Computed values

Within r2SCAN+U, monoclinic FeCaF$_5$ in C2/c is found to have a bulk modulus B of 79 GPa.